First-principles data

decomposition of surface-bound SiCl3CH3 to surface-bound SiCl2CH3 and chlorine adatom on Mo(110); harmonic transition-state theory on r2SCAN+rVV10//rev-vdW-DF2 (remark: the same calculation in rev-vdW-DF2 missed its lab check on barriers; the saddle is mainly another motion than the bond's breaking); log10 of the rate constant of the forward reaction in s⁻¹ at 200 °C 10.1; log10 of the rate constant of the forward reaction in s⁻¹ at 300 °C 10.4; log10 of the rate constant of the forward reaction in s⁻¹ at 400 °C 10.7; log10 of the site-normalized backward rate constant in s⁻¹ at unit coverages, 300 °C -12.8; base-10 logarithm of the reactive sticking coefficient at 300 °C -0.1
conversion of the ring species cyclo[C(CH2CH3)CH2CH2CH2CH2CH]* to cyclo[C(CH2CH3)CH2CH2CH2CHCH]* with release of H* onto Ru(10-15); harmonic transition-state theory on RPBE//rev-vdW-DF2; log10 of the rate constant of the forward reaction in s⁻¹ at 200 °C 12.8; log10 of the rate constant of the forward reaction in s⁻¹ at 300 °C 12.9; log10 of the rate constant of the forward reaction in s⁻¹ at 400 °C 12.9; log10 of the site-normalized backward rate constant in s⁻¹ at unit coverages, 300 °C 7.0; base-10 logarithm of the reactive sticking coefficient at 300 °C -2.2
the reaction SiBr2Cl* → SiBr2* + Cl* on Si-terminated tetragonal MoSi2(112); harmonic transition-state theory on r2SCAN+rVV10//rev-vdW-DF2 (remark: the same calculation in rev-vdW-DF2 missed its lab check on barriers; the saddle has no imaginary mode on a rigid slab); log10 of the rate constant of the forward reaction in s⁻¹ at 200 °C 9.6; log10 of the rate constant of the forward reaction in s⁻¹ at 300 °C 10.1; log10 of the rate constant of the forward reaction in s⁻¹ at 400 °C 10.5; log10 of the site-normalized backward rate constant in s⁻¹ at unit coverages, 300 °C 6.3
decomposition of surface-bound BH2Cl to surface-bound BH2 and chlorine adatom on Rh(211); harmonic transition-state theory on rev-vdW-DF2 (remark: this method missed its lab check on barriers); log10 of the rate constant of the forward reaction in s⁻¹ at 200 °C 10.3; log10 of the rate constant of the forward reaction in s⁻¹ at 300 °C 10.8; log10 of the rate constant of the forward reaction in s⁻¹ at 400 °C 11.1; log10 of the site-normalized backward rate constant in s⁻¹ at unit coverages, 300 °C 3.6; base-10 logarithm of the reactive sticking coefficient at 300 °C 0.0
reaction IrO(hfac)* → Ir(hfac)* + O* on Ir(111), hfac: hexafluoroacetylacetonate; harmonic transition-state theory on rev-vdW-DF2 (remark: this method missed its lab check on barriers); log10 of the rate constant of the forward reaction in s⁻¹ at 200 °C 6.7; log10 of the rate constant of the forward reaction in s⁻¹ at 300 °C 8.1; log10 of the rate constant of the forward reaction in s⁻¹ at 400 °C 9.1; log10 of the site-normalized backward rate constant in s⁻¹ at unit coverages, 300 °C 6.6
CH2C(CH2)CCH* → CH2C(CH)CCH* + H* step on ruthenium/silicon-terminated CsCl-type RuSi(110); harmonic transition-state theory on optB88-vdW//rev-vdW-DF2 (remark: the same calculation in rev-vdW-DF2 missed its lab check on barriers); log10 of the rate constant of the forward reaction in s⁻¹ at 200 °C 5.0; log10 of the rate constant of the forward reaction in s⁻¹ at 300 °C 6.6; log10 of the rate constant of the forward reaction in s⁻¹ at 400 °C 7.7; log10 of the site-normalized backward rate constant in s⁻¹ at unit coverages, 300 °C 8.9
cleavage of RhCl(CO)* into RhCl* and CO* on MnP-type RhSi(011) terminated by Si (axis convention b < a < c); harmonic transition-state theory on optB88-vdW//rev-vdW-DF2 (remark: the same calculation in rev-vdW-DF2 missed its lab check on barriers; the barrier may be far too high, as the path may not begin at the reactant's lowest pose); log10 of the rate constant of the forward reaction in s⁻¹ at 200 °C 2.9; log10 of the rate constant of the forward reaction in s⁻¹ at 300 °C 4.6; log10 of the rate constant of the forward reaction in s⁻¹ at 400 °C 5.8; log10 of the site-normalized backward rate constant in s⁻¹ at unit coverages, 300 °C 10.0
elementary step MoO2(HCl)NCl* → MoO2NCl* + HCl* on the Mo/N termination of β-Mo2N(001); harmonic transition-state theory on RPBE//rev-vdW-DF2 (remark: only an estimate, as no saddle converged); log10 of the rate constant of the forward reaction in s⁻¹ at 200 °C 11.1; log10 of the rate constant of the forward reaction in s⁻¹ at 300 °C 11.2; log10 of the rate constant of the forward reaction in s⁻¹ at 400 °C 11.3; log10 of the site-normalized backward rate constant in s⁻¹ at unit coverages, 300 °C 11.1
reaction CuCl* → Cu* + Cl* on Al-terminated θ-CuAl2(001) precovered with 15.7 Al per nm², cell cross-section 1.46 nm^2; harmonic transition-state theory on r2SCAN+rVV10//rev-vdW-DF2 (remark: the same calculation in rev-vdW-DF2 missed its lab check on clean surfaces' barriers; the surface itself rearranges; an adsorbed state may be short-lived; it may split as it lands); log10 of the rate constant of the forward reaction in s⁻¹ at 200 °C 12.3; log10 of the rate constant of the forward reaction in s⁻¹ at 300 °C 12.3; log10 of the rate constant of the forward reaction in s⁻¹ at 400 °C 12.3
the reaction AlBrCl* → AlBr* + Cl* on Al-terminated Al3Ti(110); harmonic transition-state theory on rev-vdW-DF2 (remark: this method missed its lab check on barriers); log10 of the rate constant of the forward reaction in s⁻¹ at 200 °C 8.5; log10 of the rate constant of the forward reaction in s⁻¹ at 300 °C 9.2; log10 of the rate constant of the forward reaction in s⁻¹ at 400 °C 9.7; log10 of the site-normalized backward rate constant in s⁻¹ at unit coverages, 300 °C 12.3
reaction Ti(C6H6)* → Ti(cyclo[CCHCHCHCHCH])* + H* on Al-terminated γ-TiAl(110); harmonic transition-state theory on optB88-vdW//rev-vdW-DF2 (remark: the same calculation in rev-vdW-DF2 missed its lab check on barriers); log10 of the rate constant of the forward reaction in s⁻¹ at 200 °C -5.5; log10 of the rate constant of the forward reaction in s⁻¹ at 300 °C -2.4; log10 of the rate constant of the forward reaction in s⁻¹ at 400 °C -0.1; log10 of the site-normalized backward rate constant in s⁻¹ at unit coverages, 300 °C 0.6
the reaction SiH2* → SiH* + H* on Si-terminated C49-TiSi2(021) (axes a < c < b); harmonic transition-state theory on r2SCAN+rVV10//rev-vdW-DF2 (remark: the same calculation in rev-vdW-DF2 missed its lab check on barriers); log10 of the rate constant of the forward reaction in s⁻¹ at 200 °C 10.4; log10 of the rate constant of the forward reaction in s⁻¹ at 300 °C 10.9; log10 of the rate constant of the forward reaction in s⁻¹ at 400 °C 11.3; log10 of the site-normalized backward rate constant in s⁻¹ at unit coverages, 300 °C 6.1
Al(N(CH3)2)2(acac)* dissociation into Al(N(CH3)2)2* and acac* on Al/Ir-terminated IrAl(110), acac: acetylacetonate; harmonic transition-state theory on optB88-vdW//rev-vdW-DF2 (remark: the same calculation in rev-vdW-DF2 missed its lab check on barriers; the saddle has no imaginary mode on a rigid slab; the barrier may be too low, as DFT didn't follow the whole path); log10 of the rate constant of the forward reaction in s⁻¹ at 200 °C 5.7; log10 of the rate constant of the forward reaction in s⁻¹ at 300 °C 7.4; log10 of the rate constant of the forward reaction in s⁻¹ at 400 °C 8.6; log10 of the site-normalized backward rate constant in s⁻¹ at unit coverages, 300 °C 8.2; base-10 logarithm of the reactive sticking coefficient at 300 °C 0.0